| crystal | case | method | remark | substitutional-solute segregation energy to the Al3Sc fracture surface from bulk Al3Sc (negative for favorable segregation) [eV] |
|---|---|---|---|---|
| P substituting for Sc at the coincidence interface of Al3Sc(111) with N-terminated TiN(111) | solute coverage 1 atom per 0.87 nm², 1:4 coincidence cell, 0° rotation, TiN strained -3.4% and -3.4% | r²SCAN | not checked against measurements; an idealized interface, with no sites tried inside the TiN; the conductor would break within itself first | -1.14 |